Q: What does GGA-PBEsol give for Mg2PbSe2S (C2/m, no. 12)?
A: The Γ-point frequency of the computational cell's topmost phonon branch is 306.3 cm-1 and the E_mix (ref. Mg2PbS3 and Mg2PbSe3, both P-3m1) is 3.209 meV atom⁻¹.

Q: What does r²SCAN give for barium strontium manganese oxide (BaSr2Mn2O8) (R3m, no. 160)?
A: The Γ-point frequency of the computational cell's topmost phonon branch is 882.5 cm-1 and the largest on-site spin moment is 1.540 μ_B.